Computed values

PyBaMM run on olivine LiMnPO4, cutoff: 4.4, rate: 1, voltage: 3.67, barrier: 0.35 finished: delivered cathode specific energy in the modeled cell = 618 Wh/kg, gravimetric discharge capacity of the modelled cell (cathode mass basis) = 169 mAh/g, simulated average cell voltage during discharge = 3.65 V